gas-phase ion-pair formation e⁻ + AuMe(NH3) → Au(NH3)⁺ + CH3⁻ + e⁻ by CCSD(T)//ωB97X-D3(BJ) (remark: not checked against measurements) → 0 K thermochemical limit for the reaction 10.12 eV
dissociative electron ionisation of an isolated MnH(CO)3 molecule into Mn(CO)3⁺, atomic hydrogen and 2 outgoing electrons by B2GP-PLYP-D3(BJ)//ωB97X-D3(BJ) (remark: not checked against measurements; a ground state's spin is unsure; spin-contaminated) → 0 K thermochemical limit for the reaction 9.13 eV
appearance of F⁺ from gaseous CF3CH2CHF2 under electron impact (co-products: CF3CH2CHF + 2 e⁻), parent molecule: 1,1,1,3,3-pentafluoropropane by CCSD(T)//ωB97X-D3(BJ) → 0 K thermochemical limit for the reaction 22.42 eV
gas-phase ion-pair formation e⁻ + CuCp(N2) → CuCp⁻ + N2⁺ + e⁻ by B2GP-PLYP-D3(BJ)//ωB97X-D3(BJ) (remark: not checked against measurements; a structure keeps a stray imaginary mode) → 0 K thermochemical limit for the reaction 15.99 eV
gas-phase dissociative electron attachment e⁻ + pyrazole → C3H3N2 (SMILES C1=C[N]N=C1) + H⁻ by B2GP-PLYP-D3(BJ)//ωB97X-D3(BJ) (remark: not checked against measurements) → 0 K thermochemical limit for the reaction 4.15 eV
the gas-phase ion-pair formation e⁻ + Mo(MeCp)(CO)2(NO) → Mo(CO)2(NO)⁺ + MeCp⁻ + e⁻ by ωB97M-V//ωB97X-D3(BJ) (remark: not checked against measurements) → 0 K thermochemical limit for the reaction 10.05 eV
gas-phase dissociative electron attachment e⁻ + InMe2(SH) → InMe(SH)⁻ + CH3 by B2GP-PLYP-D3(BJ)//ωB97X-D3(BJ) (remark: not checked against measurements) → 0 K thermochemical limit for the reaction 0.70 eV
appearance of O⁺ from gaseous MoO2F under electron impact (co-products: MoOF + 2 e⁻) by ωB97M-V//ωB97X-D3(BJ) (remark: not checked against measurements) → 0 K thermochemical limit for the reaction 19.88 eV
neutral loss of PF3 on electron ionization of gaseous Pd(PF3)2 (products: Pd(PF3)⁺ + PF3 + 2 e⁻) by PBE0-D3(BJ)//ωB97X-D3(BJ) (remark: not checked against measurements) → 0 K thermochemical limit for the reaction 9.76 eV
gas-phase dissociative ionization e⁻ + SiMe2(NEt2) → SiMe(NEt2) + CH3⁺ + 2 e⁻ by CCSD(T)//ωB97X-D3(BJ) (remark: not checked against measurements) → 0 K thermochemical limit for the reaction 11.79 eV
gas-phase ion-pair formation e⁻ + PtMe2 → PtMe⁻ + CH3⁺ + e⁻ by B2GP-PLYP-D3(BJ)//ωB97X-D3(BJ) (remark: not checked against measurements) → 0 K thermochemical limit for the reaction 10.96 eV
gas-phase dissociative electron attachment e⁻ + nBuSH → nBu⁻ + SH, parent molecule: 1-butanethiol by ωB97M-V//ωB97X-D3(BJ) (remark: not checked against measurements) → 0 K thermochemical limit for the reaction 3.18 eV
dissociative electron attachment to gas-phase SiH2(NSi2H6) yielding H⁻ and SiH(NSi2H6) by B2GP-PLYP-D3(BJ)//ωB97X-D3(BJ) (remark: not checked against measurements) → 0 K thermochemical limit for the reaction 1.80 eV
gas-phase dissociative ionization e⁻ + ZnMePh → ZnMe⁺ + Ph + 2 e⁻ by r2SCAN-D4//ωB97X-D3(BJ) (remark: not checked against measurements) → 0 K thermochemical limit for the reaction 10.74 eV
electron-impact ion-pair formation from gas-phase In(NH2)3 yielding In(NH2)2⁺ and NH2⁻ by CCSD(T)//ωB97X-D3(BJ) (remark: not checked against measurements) → 0 K thermochemical limit for the reaction 9.06 eV
gas-phase ion-pair formation e⁻ + AlMe2(NHMe) → AlMe2⁻ + NHMe⁺ (rearranged) + e⁻ by ωB97M-V//ωB97X-D3(BJ) (remark: not checked against measurements) → 0 K thermochemical limit for the reaction 9.44 eV
gas-phase dissociative electron attachment e⁻ + GaMe2(NSi2H6) → GaMe2 + NSi2H6⁻ by r2SCAN-D4//ωB97X-D3(BJ) (remark: not checked against measurements) → 0 K thermochemical limit for the reaction 1.20 eV
dissociative electron ionisation of an isolated AsHI molecule into AsH⁺, atomic iodine and 2 outgoing electrons by B2GP-PLYP-D3(BJ)//ωB97X-D3(BJ) (remark: not checked against measurements) → 0 K thermochemical limit for the reaction 11.53 eV
electron-induced dipolar dissociation (DD) of an isolated Mg(OAc) molecule into Mg⁺ and [OAc]⁻ by PBE0-D3(BJ)//ωB97X-D3(BJ) (remark: not checked against measurements) → 0 K thermochemical limit for the reaction 8.07 eV
the gas-phase dissociative electron attachment e⁻ + As(OMe) → As⁻ + OCH3 by r2SCAN-D4//ωB97X-D3(BJ) (remark: not checked against measurements) → 0 K thermochemical limit for the reaction 1.80 eV
fragmentation of a free PtS molecule into Pt⁺ + S⁻ by inelastic electron scattering by B2GP-PLYP-D3(BJ)//ωB97X-D3(BJ) (remark: not checked against measurements; includes a large, rough spin-orbit shift) → 0 K thermochemical limit for the reaction 11.04 eV
gas-phase dissociative ionization e⁻ + SnEt2Cl → SnEtCl⁺ + C2H5 + 2 e⁻ by ωB97M-V//ωB97X-D3(BJ) (remark: not checked against measurements) → 0 K thermochemical limit for the reaction 9.36 eV
dissociative electron attachment to gas-phase SeO(OH)2 yielding O⁻ and Se(OH)2 by ωB97M-V//ωB97X-D3(BJ) (remark: not checked against measurements) → 0 K thermochemical limit for the reaction 2.56 eV
electron-induced dipolar dissociation of gaseous NbO(OH) into O⁻ and Nb(OH)⁺ by B2GP-PLYP-D3(BJ)//ωB97X-D3(BJ) (remark: not checked against measurements) → 0 K thermochemical limit for the reaction 12.76 eV
dissociative electron ionisation of an isolated AsH(OH) molecule into As(OH)⁺, atomic hydrogen and 2 outgoing electrons by r2SCAN-D4//ωB97X-D3(BJ) (remark: not checked against measurements) → 0 K thermochemical limit for the reaction 11.34 eV
the gas-phase ion-pair formation e⁻ + ZrCl2Br2 → ZrClBr2⁺ + Cl⁻ + e⁻ by ωB97M-V//ωB97X-D3(BJ) (remark: not checked against measurements) → 0 K thermochemical limit for the reaction 9.04 eV
gas-phase dissociative ionization e⁻ + SiH3(iPr) → SiH2(iPr) + H⁺ + 2 e⁻ by PBE0-D3(BJ)//ωB97X-D3(BJ) (remark: not checked against measurements) → 0 K thermochemical limit for the reaction 17.36 eV
dissociative electron attachment to gas-phase NO yielding O⁻ and N by r2SCAN-D4//ωB97X-D3(BJ) (remark: not checked against measurements) → 0 K thermochemical limit for the reaction 4.97 eV
gas-phase dissociative electron attachment e⁻ + NiMe → Ni⁻ + CH3 by B2GP-PLYP-D3(BJ)//ωB97X-D3(BJ) (remark: not checked against measurements; the double hybrid and the other functionals disagree; spin-contaminated) → 0 K thermochemical limit for the reaction 0.64 eV
gas-phase dissociative electron attachment e⁻ + SiMeCl3 → SiCl3⁻ + CH3 by ωB97M-V//ωB97X-D3(BJ) (remark: not checked against measurements) → 0 K thermochemical limit for the reaction 1.05 eV
appearance of Cl⁺ from gaseous SiF2ClI under electron impact (co-products: SiF2I + 2 e⁻) by r2SCAN-D4//ωB97X-D3(BJ) (remark: not checked against measurements) → 0 K thermochemical limit for the reaction 17.69 eV
formation of BCl2⁻ and neutral BCl2 by electron attachment to gas-phase B2Cl4, parent molecule: diboron tetrachloride by CCSD(T)//ωB97X-D3(BJ) (remark: not checked against measurements) → 0 K thermochemical limit for the reaction 2.88 eV